First-principles data

optB88-vdW//rev-vdW-DF2 predicts that HCO adsorbed on a (0001) ruthenium surface already carrying 1.9 ethylcyclopentadienyl ligands per square nanometer (1.59 nm² cell) (remark: the same calculation in rev-vdW-DF2 missed its lab check on clean surfaces; an adsorbed state may be short-lived; the clean surface's cell may differ in width) has an E_ads − E_ads(clean surface), positive if weaker of 0.04 eV.